{"formula": "Al3Sc", "case": "A-type step on the (111) surface, L12 structure, unreconstructed, one layer high, from the vicinal (112) surface with terraces 6.7 Å wide, second lowest-energy edge termination in PBEsol at midway chemical potentials, whose least coordinated atom is Al with 7 neighbours, with 0.33 fewer Sc atoms per period than the crystal and its terraces would have", "xc": "RPBE on rescaled PBEsol geometries", "remark": "the same calculation in r2SCAN+rVV10 missed its lab check", "step energy per repeat unit at the midpoint of the pure-element chemical potential limits [meV]": 801, "ledge energy per unit length at the centre of the chemical potential window set by the pure elements [meV/Å]": 136.9, "step formation energy per period in the Al-rich limit (μ_Al of pure Al) [meV]": 512, "step formation energy per period in the Sc-rich limit (μ_Sc of pure Sc) [meV]": 1091}
{"formula": "bare (001) surface of the monoclinic polymorph of WO3", "case": "ordered monolayer of the carboxylic acid C5H10O2 (R-COOH → RCOO* + H*, R = butyl, H* on a surface anion), 1.84 molecules per square nanometre, with 1 in the computational cell", "xc": "BEEF-vdW on rev-vdW-DF2 geometries", "remark": "this kind of calculation missed its lab check; such changes were mostly too negative; protons moved, so the layer isn't quite the equation's product", "ΔΦ (vacuum level shift, no band bending) [eV]": -1.40}
{"formula": "Cl-covered monoclinic HfO2(-111), 9.2 Cl atoms/nm²", "case": "reaction HfBr3* + Cl* → Hf vacancy + HfClBr3(g) at a top Hf atom (originally bonded to 4 O and 3 Cl), 1.31 nm^2 surface supercell", "xc": "HSE06-D3(BJ)//r2SCAN+rVV10", "remark": "not checked against measurements; includes the strain of a crowded layer; may include a rearrangement of the surface", "energy required for desorption of the etch product [eV]": 1.87}
{"formula": "InGaZnO4 (amorphous, quench rate = 3 K/ps)", "case": "O atom (bonded to 2 In and 1 Ga; 3.80 Å from the defect) at interstitial H (charge +1; as a hydroxyl; nearest metals Ga at 2.3 Å, Zn at 2.4 Å, Zn at 2.5 Å, Ga at 2.6 Å and Zn at 3.2 Å)", "xc": "LAK on r2SCAN geometries", "remark": "such values missed their lab check; a learned potential made the glass", "oxygen-17 quadrupolar coupling C_Q [MHz]": 3.85}
{"formula": "C2H5* + O* -> C2H4* + OH* on Cu (111)", "xc": "harmonic transition-state theory on RPBE//rev-vdW-DF2", "200 °C forward rate constant per site at unit coverages, log10(k/s⁻¹)": 8.0, "300 °C forward rate constant per site at unit coverages, log10(k/s⁻¹)": 8.9, "400 °C forward rate constant per site at unit coverages, log10(k/s⁻¹)": 9.5, "lg(k_rev/s⁻¹) at 300 °C, site-normalised, unit coverages": 5.1}
{"formula": "H-terminated Si(111) (one H per surface Si atom)", "case": "etch step (*Si)GeH(OH)2 + HCl(g) → *SiH + GeHCl(OH)2(g) (HCl breaking the last Ge-Si back bond), supercell cross-section 1.15 nm²", "xc": "r2SCAN+rVV10", "remark": "this method missed its lab check on barriers", "forward barrier from the adsorbed state [eV]": 1.55, "transition-state energy relative to the separated reactants [eV]": 1.14, "Ea,rev (from adsorbed products) [eV]": 1.68}
{"formula": "aluminum interstitial in amorphous W50Si20N30", "case": "largest-void insertion with ionic relaxation, mean of the per-site values", "xc": "PBEsol on r2SCAN geometries", "remark": "not checked against measurements; a learned potential made the glass; the glass settled further at some sites", "formation energy with μ_Al = E(bulk Al) [eV]": -0.31}
{"formula": "dissociation step *CH2C(O)CHCC → *CCCHCO + *CH2 on the (0001) facet of Co", "xc": "harmonic transition-state theory on optB88-vdW//rev-vdW-DF2", "remark": "the same calculation in rev-vdW-DF2 missed its lab check on barriers", "lg(k_fwd/s⁻¹) at 200 °C": 6.3, "lg(k_fwd/s⁻¹) at 300 °C": 7.5, "lg(k_fwd/s⁻¹) at 400 °C": 8.4, "lg(k_rev/s⁻¹) at 300 °C, site-normalised, unit coverages": 9.7}
{"formula": "hydroxylated alpha-phase Al2O3 (0001) with 15.3 × 10¹⁴ bridging OH groups per cm²", "case": "F atom (bonded to W; accepting an H bond from O; one of 5 alike) of intact adsorbed WF6, surface concentration Γ = 0.73 nm⁻²", "xc": "r2SCAN on r2SCAN+rVV10 geometries", "remark": "a bond of the surface opens", "Bader charge on F in the ground state [e]": -0.64, "max–min spread in initial-state F 1s chemical shifts among like atoms [eV]": 0.26}
{"formula": "H-passivated Si0.75Ge0.25(001)-2×1, except at the reaction site", "case": "reaction SiH2Cl2(g) → SiH2Cl* + Cl* (dissociative adsorption) at the two atoms of one dimer (bare Si and bare Si), periodic surface cell, 2.41 nm²", "xc": "HSE06-D3(BJ)//r2SCAN+rVV10", "remark": "r2SCAN+rVV10 missed its lab check on barriers; one random arrangement of the alloy", "Ea (relative to the adsorbed state) [eV]": 0.02, "transition-state energy relative to the separated reactants [eV]": -0.50, "Ea,rev [eV]": 2.07, "energetic span δE, max(Ej − Ei) with state j after state i [eV]": 0.02}
{"formula": "Ru(0001) with a quarter monolayer of atomic oxygen adsorbed at hcp hollows in a (2×2) arrangement", "case": "Ru atom (bonded to 8 C) of intact adsorbed RuCpEt(CO)2, surface concentration Γ = 0.99 nm⁻²", "xc": "r2SCAN+rVV10", "remark": "at best metastable, as a reacted form is lower", "min. Ru-C bond distance [Å]": 1.96, "maximum bond distance r_max(Ru–C) [Å]": 2.38, "height above the topmost non-hydrogen atom of the adsorbate-free surface [Å]": 1.4}
{"formula": "Br in place of one Si atom in the top plane of the Si-terminated MnP-type RhSi(011) surface", "case": "axes b < a < c", "xc": "rev-vdW-DF2", "remark": "this method missed its lab check on pure metals", "Br-for-Si substitutional energy with μ(Br) = E(HBr, gas) − ½E(H2, gas) and μ(Si) = E(solid Si) per atom [eV]": 0.25}
{"formula": "hydroxylated (111) surface of MgO with 13.1 bridging OH nm⁻²", "case": "reaction OH* + EtSH → SEt* + H2O (surface group's replacement), periodic surface cell, 0.91 nm²", "xc": "r2SCAN+rVV10", "remark": "not checked against measurements", "adsorption energy prior to reaction, negative for binding [eV]": -0.43}
{"formula": "amorphous In-Ga-O with In:Ga = 3:1", "case": "In atom (bonded to 5 O and 1 H; to 5 O without the defect; 2.07 Å from the defect) at interstitial H (charge -1; as H on metal; nearest metals In at 1.8 Å, In at 2.1 Å, In at 3.1 Å, In at 3.5 Å and In at 3.7 Å)", "xc": "r²SCAN", "remark": "such values missed their lab check, which had only other elements; a learned potential made the glass; usually not the lowest form at this charge", "¹¹⁵In C_Q [MHz]": -138, "η (EFG)": 0.74}
{"formula": "SiH2OCH(CH3)2* → SiHOCH(CH3)2* + H* on the Si-terminated C54-TiSi2(111) surface", "xc": "rev-vdW-DF2", "remark": "this method missed its lab check", "intrinsic activation energy of the surface step, from the adsorbed reactant [eV]": 0.42}
{"formula": "H-terminated Ge(100)-(2×1) (one H per dimer atom)", "case": "etch step (*Ge)GeF3 + HCl(g) → *GeH + GeClF3(g) (HCl breaking the last Ge-Ge back bond; once the site has reacted with 2 HF), supercell cross-section 1.28 nm²", "xc": "r2SCAN+rVV10", "remark": "not checked against measurements; a better way to the gas may need less; may include the relief of strain in an etched pit; other bonds change too", "desorption energy E_des of the volatile product [eV]": 0.43}
{"formula": "MoSi2", "sg": "I4/mmm", "case": "substrate-free layer, 1.17 nm thick, parallel to the (001) plane, 9 atomic layers, Si termination top and bottom, bulk-truncated d12(Si–Mo) = 1.29 Å, ordered O adatoms (9.7 nm⁻²) on the top face only", "xc": "r²SCAN", "remark": "partly reconstructed from the ideal cut", "DOS(EF) normalised by the number of atoms in the conductor [states/(eV atom)]": 0.210}
{"formula": "the gas-phase reaction WO2Cl2 + SiH4 → WO2HCl + SiH3Cl", "xc": "r2SCAN-D4//PBE0-D3(BJ)", "remark": "not checked against measurements", "reaction enthalpy at 298 K [kJ mol⁻¹]": 51.4}
{"formula": "an O vacancy with added F near the interface of amorphous HfO2 on amorphous InGaZnO4", "case": "1.0 Å into the amorphous InGaZnO4 from interface 1", "xc": "r²SCAN", "remark": "one site in one model; includes a wider rearrangement of the stack; not checked against measurements", "E_bind of F (isolated-atom reference, positive = stable against loss of the atom), same charge +1 with and without the atom [eV]": 6.50}
{"formula": "BaPd4B", "sg": "Pnma", "case": "r2SCAN-relaxed structure, b < a < c", "xc": "r2SCAN with spin–orbit coupling + Boltzmann transport with a constant relaxation time", "remark": "the same calculation in r2SCAN missed its lab check on Hall coefficients for a constant mean free path; the mean Hall coefficient's sign depends on the scattering that is assumed; so anisotropic that a polycrystal's value can lie far from the mean", "ordinary RH (B ∥ a, B → 0, 295 K) [×10⁻¹⁰ m³/C]": 11.8, "ordinary RH at 295 K (H ∥ b, low-field limit, negative if electron-like) [×10⁻¹⁰ m³/C]": -5.34, "low-field ordinary Hall coefficient RH at 295 K for B ∥ c [×10⁻¹⁰ m³/C]": -8.49, "directionally averaged low-field Hall coefficient R0 at T = 295 K [×10⁻¹⁰ m³/C]": -0.690}
{"formula": "amorphous In-Ga-O with In:Ga = 1:1", "case": "O atom (neighbours Ga at 1.87 Å (which has 4 O), In at 2.19 Å (5 O), In at 2.26 Å (4 O), In at 2.65 Å (6 O); 3.09 Å from the defect) at an O vacancy (charge +1; the missing O was bonded to 2 In and 1 Ga; nearest metals Ga at 1.7 Å, In at 1.9 Å, In at 2.7 Å, Ga at 3.1 Å and Ga at 3.3 Å)", "xc": "r²SCAN", "remark": "a learned potential made the glass; this form is never the stable one in HSE06", "s-projected atomic spin population (PAW sphere) [electrons]": 0.007, "p-orbital spin population in the atom's PAW sphere [electrons]": 0.090}
{"formula": "gas-phase dissociation TiF4(py)⁻ (in loosely held pieces) → TiF3(py)⁻ + F", "case": "py: pyridine", "xc": "ωB97M-V//ωB97X-D3(BJ)", "remark": "not checked against measurements; a ground state's spin is unsure", "E_diss at 0 K [eV]": 5.51}
{"formula": "initially bare Rh(111), after adsorbing 1.3 H per nm²", "case": "reaction 1/2 H2(g) → H(surface), 0.75 nm² cell", "xc": "r2SCAN+rVV10", "remark": "this method missed its lab check; its electronic state is in doubt; r2SCAN+rVV10's magnetism here may be an artefact", "mean energy of reaction for building up this coverage from zero [eV]": -0.64}
{"formula": "tantalum interstitial in amorphous Ta50N32O18", "case": "largest-void insertion with ionic relaxation, mean of the per-site values", "xc": "RPBE on r2SCAN geometries", "remark": "the same calculation in r2SCAN missed its lab check; a learned potential made the glass; single hops understate the barrier to diffusion", "Em of the easiest single hop [eV]": 1.22, "E_sol at the saddle point of the easiest hop, referenced to bulk Ta [eV]": 1.54}